Calculated properties

According to r2SCAN+U+rVV10, chromium oxybromide (space group Pmmn, no. 59) has a formation energy of -1.71 eV/atom. According to r²SCAN, Pt2Si3 (space group P63/mmc, no. 194) has a formation energy of -0.54 eV/atom. According to r2SCAN+rVV10, CdGeSe3 (space group I-42d) has a formation energy of -0.46 eV/atom. According to r²SCAN, thorium nitride chloride (space group P4/nmm, no. 129) has a formation energy of -2.44 eV/atom.